Computed values

Task: estimate the HSE06 hybrid DFT result for a slab model of the (001) surface of Zr₃NbBi (thickness ≈ 11 Å, indices referred to the ordered cell, Sb substituted for the outermost Bi).
Answer: work function 4.24 eV

Task: estimate the DFT-LDA result for the (100) surface of YCo₂AlC (Cmcm) (5.7 Å slab).
Answer: work function 4.40 eV

Task: estimate the r2SCAN meta-GGA result for As substituting for Te (next to 1 Bi and 5 Sb) in a sheet of BiSb3Se4Te2 (1 in 4) (remark: doubtful).
Answer: work function 5.73 eV

Task: estimate the r2SCAN meta-GGA result for the (10-10) surface of Ca3Pd2Ga3Ge (P-62m) (12.6 Å film).
Answer: work function 2.80 eV

Task: estimate the HSE06 hybrid DFT result for the (101̄0) surface of Mg₃Y₂Cu (P6₃/mmc) (5.1 Å slab).
Answer: work function 3.24 eV

Task: estimate the HSEsol result for the (010) surface of TiAlV2C4 (C2/m) (7.4 Å film).
Answer: work function 4.74 eV

Q: What does DFT-LDA give for the (110) surface of TiAgAl₂ (P4mm) (8.4 Å slab)?
A: The work function is 4.27 eV.

Q: What does DFT (PBEsol) give for the (001) surface of Ti4VN4 (I4/m) (8.4 Å film)?
A: The work function is 3.19 eV.

Q: What does TM give for the (110) surface of Ba₃O (Cmme) (12.0 Å slab)?
A: The work function is 2.17 eV.

Task: estimate the DFT (PBEsol) result for the (100) surface of In₃Ga₂As₂Sb₃ (I4̄m2) (6.6 Å slab) (remark: doubtful).
Answer: work function 4.55 eV

Task: estimate the r2SCAN meta-GGA result for the (101) surface of Hf₄MoGe₃ (I4/mcm) (11.7 Å slab).
Answer: work function 3.80 eV

Task: estimate the HSE12s+SOC result for the (110) surface of Ca₃Pd₂As₄ (C2/m) (8.1 Å slab).
Answer: work function 3.78 eV

Q: What does HSE06 hybrid DFT give for the (101̄0) surface of SrPt₃Si₂ (P6₃/mmc) (7.2 Å slab)?
A: The work function is 4.38 eV.

Q: What does HSE06 hybrid DFT give for the (110) surface of Ta2W2VC5 (I4/mmm) (8.7 Å film)?
A: The work function is 3.92 eV.

Task: estimate the TM result for the (112̄0) surface of CrN₂ (P6̄m2) (9.4 Å slab) (remark: doubtful).
Answer: work function 3.34 eV

Q: What does rMS-RPBEl give for the (100) surface of MgGa2Al2 (I4/mmm) (6.2 Å film) (remark: doubtful)?
A: The work function is 4.28 eV.